DFT results

pristine Mo(110), HfCl4 adsorbed on a full inhibitor layer of acetic acid (bound by AcOH → C2H3O* + O* + ½ H2; 3.9 per nm²), 1.54 nm² of surface per supercell / optB88-vdW//r²SCAN+rVV10 (remark: not checked against measurements) / molecular adsorption energy (negative if bound): -1.68 eV
TaN (space group P-6m2), randomly placed Cl atoms on N sites, 11.8 per 100 lattice sites, or 24% of the N sites, atoms at rest, averaged over directions / LDA + Kubo-Greenwood on PBEsol geometries (remark: not checked against measurements; over 15% unsure, as the sampled cells differ; unreliable and perhaps mostly an artifact, as the method gives even the perfect crystal a sizable resistivity; the host has few or slow carriers, so it may be off severalfold; the lattice partly rebuilt itself on relaxing; a cell changed shape, which a film might not allow; not fully relaxed) / residual resistivity: 214 μΩ cm / residual resistivity per defect concentration: 18 μΩ cm per % of sites
low-density a-InGaZnO₄ (ρ = 5.53 g/cm³), O atom (neighbours Zn at 1.91 Å (which has 3 O), Ga at 1.93 Å (4 O), Zn at 2.12 Å (4 O), In at 2.26 Å (5 O); 2.48 Å from the defect) at an O vacancy (charge +2; the missing O was bonded to 2 In and 1 Zn; nearest metals In at 2.2 Å, In at 2.4 Å, Zn at 2.6 Å, Zn at 3.7 Å and Zn at 3.7 Å) / r²SCAN ΔSCF (remark: not checked against measurements; a learned potential made the glass; without the cell's charged background, about 0.2 eV higher per unit of positive charge) / core-level O 1s binding-energy shift (relative to its element's mean in the defect-free film): 0.68 eV
5-layer stack of BN in Ab Bc Cb Bc Ab stacking, stacking notation starts at the bottom, capitals mark anions / rev-vdW-DF2 (remark: not checked against measurements) / mean electrostatic potential at layer 2's atoms minus layer 1's (from the bottom): 161.0 mV / mean electrostatic potential at layer 3's atoms minus layer 2's (from the bottom): 5.8 mV / mean electrostatic potential at layer 4's atoms minus layer 3's (from the bottom): -5.8 mV / mean electrostatic potential at layer 5's atoms minus layer 4's (from the bottom): -161.0 mV
IrAl (space group Pm-3m), substitutional Pt on the Ir sublattice at an anti-phase boundary on (110), 1/2[1-11] translation, with the structure then moved off ideal parallel to the fault plane / RPBE on r²SCAN geometries (remark: not checked against measurements) / segregation energy (on the site nearest the fault plane, negative if bound): -0.764 eV
carborundum (space group P6₃mc), slip by 1/3[-1100] on the (0001) plane, 4H polytype, glide set, 3% compressive strain normal to the plane, work against the constant normal stress included / r2SCAN (remark: not checked against measurements) / unstable stacking fault energy (relaxed only along the normal): 3340 mJ/m² / fraction of the slip at the energy's maximum (relaxed only along the normal): 0.5 / greatest restoring stress (relaxed only along the normal): 59.75 GPa / fault energy after the whole slip (relaxed only along the normal): 21.1 mJ/m²
hydroxylated m-HfO₂(-111) with 2.3 terminal OH and 2.3 μ-OH per nm², etch step HF(g) → F (on 1 Hf) + H (on 1 O) (HF splitting its H-F bond, starting over Hf and O), periodic surface cell, 1.31 nm² in area / ωB97M-V//r²SCAN+rVV10 (remark: not checked against measurements) / reaction energy (from the separated reactants to the product): -1.69 eV
gaseous TaCpCl4, name: tetrachloro(cyclopentadienyl)tantalum / ωB97M-V//ωB97X-D3(BJ) / Cl 3p share of the orbital emptied by vertical ionization: 89 % / C 2p share of the orbital emptied by vertical ionization: 10 % / root-mean-square radius of the orbital emptied by vertical ionization: 2.5 Å
amorphous oxide with a metal composition of In:Ga:Zn = 2:3:1, Ga atom (neighbours O at 1.82, 1.84 and 1.94 Å; nearest metal In at 3.14 Å; 1.57 Å from the defect) with the most spin in its sphere at an O vacancy (charge +1; the missing O was bonded to 2 In and 1 Ga; nearest metals Ga at 1.6 Å, In at 2.5 Å, In at 2.6 Å, Zn at 2.9 Å and Ga at 2.9 Å) / HSE06 on r²SCAN geometries (remark: not checked against measurements; a learned potential made the glass; this method's Ga and In couplings were 30 to 70% too small in two measured radicals; the isotropic part lacks core polarization; this form is never the stable one in HSE06) / isotropic ⁶⁹Ga hyperfine coupling: 2023 MHz / principal ⁶⁹Ga hyperfine value (smallest in size): 1955 MHz / principal ⁶⁹Ga hyperfine value (middle in size): 1958 MHz / principal ⁶⁹Ga hyperfine value (largest in size): 2154 MHz
amorphous GaZnO_x (Ga/Zn = 1/1), Ga atom (bonded to 4 O; 3.30 Å from the defect) (the higher in coupling of 2 such) at an O vacancy (charge 0; the missing O was bonded to 1 Ga and 3 Zn; nearest metals Zn at 1.5 Å, Ga at 1.7 Å, Zn at 1.8 Å, Zn at 2.5 Å and Ga at 3.3 Å) / LAK on r²SCAN geometries (remark: such values missed their lab check; a learned potential made the glass; the sign means little, as η is near 1) / quadrupole coupling C_Q of ⁷¹Ga: -19.9 MHz
isolated Sr⁰–Pd⁰ atom pair, for the lowest-energy unrestricted determinant found / scalar-relativistic ωB97M-V (remark: unlike r2SCAN's) / net number of unpaired spins (0.45 Å apart): 2 / net number of unpaired spins (0.6 Å apart): 0.00 / net number of unpaired spins (0.7 Å apart): 0.00
amorphous oxide with a metal composition of In:Ga:Zn = 1:2:1, O atom (bonded to 1 Ga and 3 Zn at 1.93 to 2.02 Å), no defects, quench #4 / r²SCAN with semicore states (remark: such values missed their lab check; a learned potential made the glass) / quadrupole coupling C_Q of ¹⁷O: 1.44 MHz
phosphosilicate glass with one P to eight Si (modelled as Si32P4O74), reaction P-O + HF → P-F + H-O of one molecule with one P-O bond, at one 1.57 Å bond picked as typical, with the attacked P bonded to 4 O, and the leaving O to 1 P and 1 Si at an angle of 132° to the bond / PBE0-D3(BJ) on r²SCAN+rVV10 geometries (remark: barely checked against measurements; the glass is a bond-switching model; other bonds change too; probably about 0.2 eV too low, to judge by coupled cluster on molecules; the highest of 2 saddles; the H passes by way of another atom; a higher saddle may lie on the way) / transition-state energy (relative to the free gas and the empty glass): 1.06 eV / activation barrier (from the molecule's lowest state beside the bond): 1.27 eV
dissociative ionization of gaseous NSi₂H₆ by electron impact to give SiH₃N + SiH₃⁺ + 2 e⁻, parent molecule: disilylaminyl radical / B2GP-PLYP-D3(BJ)//ωB97X-D3(BJ) (remark: not checked against measurements) / thermochemical threshold energy at 0 K: 12.05 eV
bare (0001) surface of α-Al₂O₃, O atom (bonded to Mo, and to Al of the surface) of intact adsorbed MoOCl4, adsorbate coverage of 0.73 per nm² / HSE06 ΔSCF on r²SCAN+rVV10 geometries (remark: its lab check passed, but had no case like this; partly dissociated, with a bond stretched by over 18%; a bond of the surface opens; less sure, as electrons probably drifted into a level that the hole pulls down) / core-level O 1s binding energy (from the vacuum level of the adsorbate-free surface, calibrated to one measured line): 537.55 eV / core-level O 1s binding-energy shift (relative to the substrate's own line): 2.31 eV
AlH₃ + NH₃ dissociation channel of the isolated AlH₃(NH₃) molecule / CCSD(T)//ωB97X-D3(BJ) (remark: not checked against measurements) / bond dissociation energy at 0 K: 1.13 eV